Calculated properties

At the DFT (r2SCAN) level, Be3CdTe4 (space group P-43m) shows a min. optical phonon freq. at Γ (imag. as negative) of 65.95 cm^-1, a mean phonon thermal conductivity κph at a temperature of 300 K of 10.99 W m-1 K-1 and an average lattice thermal conductivity of the isotopically pure crystal at 300 K of 11.62 W m-1 K-1.
At the r²SCAN+rVV10+SOC level, YNiIn (space group P-62m) shows a density of states within about 0.2 eV of the Fermi energy of 0.745 states/eV per atom.